Q: What does transition-state theory on HSE06-D3(BJ)//r2SCAN+rVV10 give for the reaction Ru(tmm)(CO)3 → Ru(tmm)(CO)2* + CO (Ru(tmm)(CO)3 = tricarbonyl(trimethylenemethane)ruthenium) at a full inhibitor layer of acetic acid (bound by AcOH + OH* → C2H3O2* + H2O; 5.7 per nm²) on native oxide of Co metal (wurtzite CoO(0001) model, 5.7 bridging OH groups per nm²) (cell footprint 1.40 nm², gas pressure set to 10 Pa) (remark: not checked against measurements; from a constrained structure, not a true saddle; with estimated vibrations)?
A: The log10 of the rate constant from the adsorbed state in s⁻¹ at 250 °C is -49.1.

Task: estimate the transition-state theory on rev-vdW-DF2//r2SCAN+rVV10 result for the reaction O-H* + RuO4 → O* and (RuO4·H)* on TiN(111) covered by a complete O layer continuing the N sublattice, with H on one third of the O atoms (cell footprint 0.93 nm², gas pressure set to 10 Pa) (remark: this method missed its lab check on sticking probabilities; includes a rearrangement of the surface).
Answer: log10 of the rate constant from the adsorbed state in s⁻¹ at 250 °C 12.6

Q: What does transition-state theory on rev-vdW-DF2//r2SCAN+rVV10 give for the reaction PhSH → SPh* + H* (by S-H scission, opening one of the surface's Si-O bonds; PhSH = benzenethiol) on amorphous SiO$_{2}$ with 4.1 OH per 100 Å² of surface (cell footprint 1.45 nm², gas pressure set to 10 Pa) (remark: this method missed its lab check on sticking probabilities; one patch of a glass that a learned potential made; the slab has a lower form; with estimated vibrations)?
A: The log10 of the rate constant from the adsorbed state in s⁻¹ at 250 °C is -2.6.

Q: What does transition-state theory on optB88-vdW//r2SCAN+rVV10 give for the reaction N-H* + Ru(tmm)(CO)3 → N-Ru(CO)3(tmm·H)* (Ru(tmm)(CO)3 = tricarbonyl(trimethylenemethane)ruthenium) at a full inhibitor layer of 1,2,4-triazole (bound by triazole + NH2* → C2H2N3* + NH3; 3.4 per nm²), less one molecule per cell, on amorphous Si$_{3}$N$_{4}$ with surface densities of 4.3 NH$_{2}$ and 4.3 NH per nm² (cell footprint 1.16 nm², gas pressure set to 10 Pa) (remark: not checked against measurements; its edge-sharing tetrahedra may be unusually reactive; one patch of a glass that a learned potential made; the slab has a lower form; with estimated vibrations)?
A: The log10 of the rate constant from the adsorbed state in s⁻¹ at 250 °C is -4.1.

Q: What does transition-state theory on optB88-vdW//r2SCAN+rVV10 give for the reaction Hf(NMe2)4 → Hf(NMe2)3* + NMe2* (Hf(NMe2)4 = tetrakis(dimethylamido)hafnium) at a full inhibitor layer of butylphosphonic acid (bound by BuPO3H2 → PC4H10O3* + ½ H2; 5.7 per nm²) on bare Ru(0001) surface (cell footprint 1.57 nm², gas pressure set to 10 Pa) (remark: not checked against measurements; a structure isn't fully relaxed; a surface atom is drawn up, over an unknown barrier; from a constrained structure, not a true saddle; the reference layer relaxed to a lower form; with estimated vibrations)?
A: The log10 of the rate constant from the adsorbed state in s⁻¹ at 250 °C is -48.7.

Task: estimate the transition-state theory on rev-vdW-DF2//r2SCAN+rVV10 result for the reaction O-H* + HfCp(NMe2)3 → O-Hf(C5H5)(NMe2)2* + HNMe2 (HfCp(NMe2)3 = (cyclopentadienyl)tris(dimethylamido)hafnium) at a full inhibitor layer of butylamine (bound by BuNH2 + OH* → C4H10N* + H2O; 4.2 per nm²), less one molecule per cell, on amorphous HfO$_{2}$ with 6.7 OH per 100 Å² of surface (cell footprint 1.19 nm², gas pressure set to 10 Pa) (remark: not checked against measurements; a surface atom is drawn up, over an unknown barrier; from a constrained structure, not a true saddle; one patch of a glass that a learned potential made; the top may be a constrained point on the way into the layer; with estimated vibrations).
Answer: log10 of the rate constant from the adsorbed state in s⁻¹ at 250 °C -5.5

Q: What does transition-state theory on optB88-vdW//r2SCAN+rVV10 give for the reaction W-[C2H6Si]* + HfCl4 → W-HfCl3* + [C2H6Si]Cl* at a full inhibitor layer of dichlorodimethylsilane (bound by SiMe2Cl2 → SiC2H6* + 2 Cl*; 2.0 per nm²) on bare W(110) surface (cell footprint 1.48 nm², gas pressure set to 10 Pa) (remark: not checked against measurements; from a constrained structure, not a true saddle; with estimated vibrations)?
A: The log10 of the rate constant from the adsorbed state in s⁻¹ at 250 °C is -11.2.

Q: What does transition-state theory on HSE06-D3(BJ)//r2SCAN+rVV10 give for the reaction HfCp(OMe)3 → Hf(C5H5)(OMe)2* + OMe* (with one of the surface's OH pulled off it and onto the Hf, so that the unit has no bond to the surface; HfCp(OMe)3 = (cyclopentadienyl)trimethoxohafnium) on native copper oxide modeled as Cu$_{2}$O(100) with 5.6 bridging OH nm⁻² (cell footprint 1.43 nm², gas pressure set to 10 Pa) (remark: r2SCAN+rVV10 missed its lab check on sticking probabilities; with estimated vibrations)?
A: The log10 of the rate constant from the adsorbed state in s⁻¹ at 250 °C is 8.2.

Q: What does transition-state theory on HSE06-D3(BJ)//r2SCAN+rVV10 give for the reaction PhCOOH → C7H5O2* + H* (by O-H scission; PhCOOH = benzoic acid) on amorphous Al$_{2}$O$_{3}$ with 7.2 OH per 100 Å² of surface (cell footprint 1.11 nm², gas pressure set to 10 Pa) (remark: r2SCAN+rVV10 missed its lab check on sticking probabilities; includes a surface proton's move; one patch of a glass that a learned potential made; other bonds change too; the slab has a lower form)?
A: The log10 of the rate constant from the adsorbed state in s⁻¹ at 250 °C is 10.6.

Task: estimate the transition-state theory on rev-vdW-DF2//r2SCAN+rVV10 result for the reaction [C4H9S]* + MoO2(acac)2 → acac* + [C4H9S]MoO2(acac) (MoO2(acac)2 = bis(acetylacetonato)dioxomolybdenum) at a full inhibitor layer of butanethiol (bound by BuSH → C4H9S* + ½ H2; 5.9 per nm²), less one molecule per cell, on bare Mo(110) (1.54 nm² cell, gas at 10 Pa) (remark: not checked against measurements; from a constrained structure, not a true saddle; with estimated vibrations).
Answer: log10 of the rate constant from the adsorbed state in s⁻¹ at 250 °C -15.6

Task: estimate the transition-state theory on optB88-vdW//r2SCAN+rVV10 result for the reaction O-H* + HfCp(OMe)3 → O-Hf(OMe)3* + CpH (HfCp(OMe)3 = (cyclopentadienyl)trimethoxohafnium) on amorphous Ta2O5 with 4.7 OH per nm² (1.27 nm² cell, gas at 10 Pa) (remark: r2SCAN+rVV10 missed its lab check on sticking probabilities; includes a rearrangement of the surface; one patch of a glass that a learned potential made; the slab has a lower form; with estimated vibrations).
Answer: log10 of the rate constant from the adsorbed state in s⁻¹ at 250 °C 7.5

Task: estimate the transition-state theory on rev-vdW-DF2//r2SCAN+rVV10 result for the reaction [C4H9S]* + HfI4 → I* + [C4H9S]HfI3 at a full inhibitor layer of butanethiol (bound by BuSH → C4H9S* + ½ H2; 6.1 per nm²) on bare Cu(111) surface (cell footprint 1.48 nm², gas pressure set to 10 Pa) (remark: not checked against measurements; a higher saddle may lie on the way; a surface atom is drawn up, over an unknown barrier; an inhibitor lifts off the surface, over an unknown barrier; from a constrained structure, not a true saddle; includes a rearrangement of the surface; the top may be a constrained point on the way into the layer; with estimated vibrations).
Answer: log10 of the rate constant from the adsorbed state in s⁻¹ at 250 °C -8.2